crystal, space group, method, E_form [eV per atom]
CaAg4W3O12, P2/c, r2SCAN, -1.83
PbHg2Sc3Hf3N5, P3m1, PBEsol, -1.48
Li2PbTeO6, Pnn2, r2SCAN+rVV10, -1.51
Li4Be3V3O12Cl, P-43n, r2SCAN+U, -2.57
Sr5Bi2Te2, R3, r2SCAN+rVV10, -1.46
MgAl2ZrN4, P-3m1, r2SCAN, -1.44
Ir2Si, Pnma, r2SCAN, -0.49
FeNiSn, Cmcm, r2SCAN, 0.00
Hf2Ge2H, Amm2, r2SCAN, -0.44
Zn, P63/mmc, r2SCAN, 0.01
Co2GaSb, C2/m, r2SCAN, -0.03
TlPdO2, Imma, PBEsol, -0.63
Pb3HfO8, C2/c, HSE06, -1.45
KBaCeTaO6, F-43m, r2SCANh, -3.20
BaNb2WO6, P-62m, r2SCAN, -2.73
ordered LiAgZnGe0.5Si0.5O4, P1, HSE06, -1.72